Computed values

Within GGA-PBEsol, CsRbPdSe2 (Imm2) is found to have a frequency of the lowest Γ-point optical mode (negative values denote imaginary frequencies) of 46.57 cm^-1.

Ca2Pt7GaSi3 (I-4m2) was studied in HISS, where its mean density of states in a window of roughly ±0.4 eV centred on EF equals 0.196 states/eV per atom.

LaMn3Rh3P4 (P-6m2, no. 187) was studied in GGA-PBEsol, where its mean density of states in a window of roughly ±0.4 eV centred on EF equals 0.658 states/eV per atom, its spin polarization near the Fermi level equals -15.96 % and its highest spin magnetic moment among all atomic sites equals 0.956 Bohr magnetons.

L10 VRh was studied in r²SCAN+rVV10, where its calculated energy gap equals 0.00 eV.